Simulation summary

HISS gives a N3≡Ga• dangling bond near the Al2O3/Al0.25Ga0.75N(0001) interface (0.9 Å into the Al0.25Ga0.75N from interface 1, the Ga face, (0001), of Al0.25Ga0.75N against Al2O3, total charge 0, reaction: Ga• + H2 → Ga-H + H) (remark: one path at one site in one model; not checked against measurements) an energy of the initial state with respect to the neutral dangling bond plus free H2 of 0.86 eV, an apparent activation energy relative to the separated neutral dangling bond and gas-phase H2 of 1.54 eV and a reaction energy at infinite separation of reactants and products of 1.17 eV. RPBE predicts that a near-interface Ge dangling bond with three Ge back-bonds at GeO2/Ge(001) (1.5 Å into the Ge from interface 2, total charge 0, reaction: Ge• + H2 → Ge-H + H) (remark: one path at one site in one model; the released atom ends up bonded, not free; not checked against measurements) has an energy of the initial state with respect to the neutral dangling bond plus free H2 of 0.66 eV, an apparent activation energy relative to the separated neutral dangling bond and gas-phase H2 of 1.94 eV and a reaction energy at infinite separation of reactants and products of 2.12 eV. RPBE predicts that an N dangling bond (backed by two Si and one Ga) near the interface of Si3N4 on the polar faces of GaN (1.1 Å into the amorphous Si3N4 from interface 1, the Ga face, (0001), of GaN against Si3N4, total charge 0, reaction: N• + H2 → N-H + H) (remark: one path at one site in one model; the released atom ends up bonded, not free; not checked against measurements) has an energy of the initial state with respect to the neutral dangling bond plus free H2 of 2.20 eV, an apparent activation energy relative to the separated neutral dangling bond and gas-phase H2 of 2.41 eV and a reaction energy at infinite separation of reactants and products of 0.86 eV. RPBE gives an N dangling bond bonded to two Si, close to the interface of Si3N4 on polar Al0.25Ga0.75N faces (4.8 Å into the amorphous Si3N4 from interface 2, the N face, (000-1), of Al0.25Ga0.75N against Si3N4, total charge 0, reaction: N• + H2 → N-H + H) (remark: one path at one site in one model; not checked against measurements) an energy of the initial state with respect to the neutral dangling bond plus free H2 of 0.84 eV, an apparent activation energy relative to the separated neutral dangling bond and gas-phase H2 of 0.85 eV, a final-state energy on the reaction path, measured from the unreacted neutral dangling bond and isolated H2 of 0.59 eV and a reaction energy at infinite separation of reactants and products of 0.18 eV. HISS predicts that an Ga3≡N• dangling bond near the Al2SiO5/GaN(0001) interface (1.1 Å into the GaN from interface 2, the N face, (000-1), of GaN against Al2SiO5, total charge 0, reaction: among the atoms of N• + H2, a step that breaks N-H and forms N-H) (remark: one path at one site in one model; the dangling bond's spin starts on another atom; not checked against measurements) has an energy of the initial state with respect to the neutral dangling bond plus free H2 of 0.16 eV, a final-state energy on the reaction path, measured from the unreacted neutral dangling bond and isolated H2 of 0.16 eV and a reaction energy at infinite separation of reactants and products of -0.36 eV. r²SCAN predicts that a near-interface C dangling bond backed by three Si, SiO2 on the polar faces of 4H-SiC, model 4 (0.8 Å into the 4H-SiC from interface 2, the C face, (000-1), of 4H-SiC against SiO2, total charge 0, reaction: C• + H2 → C-H + H) (remark: one path at one site in one model; the same calculation in HSE06 missed its lab check) has an energy of the initial state with respect to the neutral dangling bond plus free H2 of 0.63 eV, an apparent activation energy relative to the separated neutral dangling bond and gas-phase H2 of 0.75 eV and a reaction energy at infinite separation of reactants and products of 0.34 eV. RPBE predicts that an O3≡Si• dangling bond near the SiO2/Si0.75Ge0.25(001) interface, with the Si0.75Ge0.25 pseudomorphically strained to Si (3.6 Å into the amorphous SiO2 from interface 2, total charge 0, reaction: Si• + H2 → Si-H + H) (remark: one path at one site in one model; the same calculation in HSE06 missed its lab check) has an energy of the initial state with respect to the neutral dangling bond plus free H2 of 0.08 eV, an apparent activation energy relative to the separated neutral dangling bond and gas-phase H2 of 0.65 eV and a reaction energy at infinite separation of reactants and products of 0.52 eV. RPBE gives a Si dangling bond (backed by two Si and one O) near the interface of SiO2 on Si(001) (model 3) (0.7 Å into the Si from interface 2, total charge 0, reaction: Si• + H2 → Si-H + H) (remark: one path at one site in one model; the released atom ends up bonded, not free; the same calculation in HSE06 missed its lab check) an energy of the initial state with respect to the neutral dangling bond plus free H2 of 0.85 eV, an apparent activation energy relative to the separated neutral dangling bond and gas-phase H2 of 1.21 eV and a reaction energy at infinite separation of reactants and products of 1.44 eV. r²SCAN gives a Si dangling bond (backed by two Si and one O) near the interface of La-doped HfO2/SiO2 on Si(001) (0.5 Å into the Si from interface 1, the upper (001) face of Si against SiO2, total charge 0, reaction: Si• + H2 → Si-H + H) (remark: one path at one site in one model; the released atom ends up bonded, not free; may include a change elsewhere in the stack; the same calculation in HSE06 missed its lab check) an energy of the initial state with respect to the neutral dangling bond plus free H2 of -0.05 eV, an apparent activation energy relative to the separated neutral dangling bond and gas-phase H2 of 0.88 eV and a reaction energy at infinite separation of reactants and products of 1.01 eV. HSE06 gives an Ga3≡N• dangling bond near the SiO2/GaN(1-100) interface (0.7 Å into the GaN from interface 2, total charge 0, reaction: N• + H2 → N-H + H) (remark: one path at one site in one model; not checked against measurements) an energy of the initial state with respect to the neutral dangling bond plus free H2 of 0.00 eV, an apparent activation energy relative to the separated neutral dangling bond and gas-phase H2 of 0.22 eV, a final-state energy on the reaction path, measured from the unreacted neutral dangling bond and isolated H2 of -0.46 eV and a reaction energy at infinite separation of reactants and products of -0.47 eV. HISS predicts that a Ga DB backed by three N atoms near the interface of SiO2 with the polar faces of Al0.25Ga0.75N (0.6 Å into the Al0.25Ga0.75N from interface 1, the metal face, (0001), of Al0.25Ga0.75N against SiO2, total charge 0, reaction: Ga• + H2 → Ga-H + H) (remark: one path at one site in one model; the H2 is bound to the site; the released atom ends up bonded, not free; not checked against measurements) has an energy of the initial state with respect to the neutral dangling bond plus free H2 of -0.35 eV, an apparent activation energy relative to the separated neutral dangling bond and gas-phase H2 of 1.03 eV, a final-state energy on the reaction path, measured from the unreacted neutral dangling bond and isolated H2 of -0.27 eV and a reaction energy at infinite separation of reactants and products of 1.07 eV. RPBE gives a Ga dangling bond (two As and one O neighbours) near the interface of Al2O3 on Ga-terminated GaAs(001) (0.8 Å into the GaAs from interface 1, the upper cation-terminated (001) face of GaAs against Al2O3, total charge 0, reaction: Ga• + H2 → Ga-H + H) (remark: one path at one site in one model; the released atom ends up bonded, not free; the H2 is bound to the site; not checked against measurements) an energy of the initial state with respect to the neutral dangling bond plus free H2 of 0.83 eV, an apparent activation energy relative to the separated neutral dangling bond and gas-phase H2 of 1.53 eV, a final-state energy on the reaction path, measured from the unreacted neutral dangling bond and isolated H2 of 0.94 eV and a reaction energy at infinite separation of reactants and products of 1.71 eV. LC-ωPBE predicts that a Ge dangling bond (backed by two Si and one Ge) near the interface of SiO2 on relaxed Si0.5Ge0.5(001) (1.4 Å into the Si0.5Ge0.5 from interface 1, total charge 0, reaction: Ge• + H2 → Ge-H + H) (remark: one path at one site in one model; the released atom ends up bonded, not free; an end point may not be fully relaxed; the same calculation in HSE06 missed its lab check) has an energy of the initial state with respect to the neutral dangling bond plus free H2 of 0.25 eV, an apparent activation energy relative to the separated neutral dangling bond and gas-phase H2 of 1.51 eV, a final-state energy on the reaction path, measured from the unreacted neutral dangling bond and isolated H2 of 0.58 eV and a reaction energy at infinite separation of reactants and products of 1.29 eV.